DFT results

MS1 gives Sr2CaIn2As4 (space group C2/m) (remark: doubtful: it includes the strain energy of another functional's geometry) an energy of mixing from Sr3In2As4 and Ca3In2As4 in the C2/m structure of -3.226 meV/atom.